amorphous MoO3 with 4.1 OH per nm² (a model of molybdenum's native oxide), reaction O-H* + MoCp2H2 → O-MoH2(C5H5)* + CpH (MoCp2H2 = bis(cyclopentadienyl)dihydridomolybdenum), 1.46 nm² cell
functional: HSE06-D3(BJ)//r2SCAN+rVV10
remark: not checked against measurements; one patch of a glass that a learned potential made
reaction energy (from the separated reactants to the separated products): -0.60 eV
reaction energy (from the separated reactants to the separated products, with the surface annealed): -0.68 eV